Compound, Space group, System, Theory, Volume [Å³ per atom]
H2Zn2O3, P-3m1, -, rev-vdW-DF2, 8.8
UPdSb2, P4/nmm, "biaxial ε∥ = +2%, (001) plane", PBEsol, 22.3
TaNbWMo, P4/nmm, -, PET-OMat-S (machine-learned potential), 17.0
Ce2CoGe, P2_1/m, -, PBEsol, 20.5
NiZn2Al, P6_3/mmc, -, r2SCAN, 13.6
OsHBr2Cl4, C2/m, -2% biaxial strain in the (100) plane, r²SCAN+D3(BJ), 23.8
Co3AgAl4, P4/mmm, at a pressure of 1.5 GPa, PET-MAD-S 1.6 (machine-learned potential), 12.4
NbGe2, I4/mmm, +0.75% biaxial strain in the (001) plane, MACE-MPA-0 (machine-learned potential), 16.9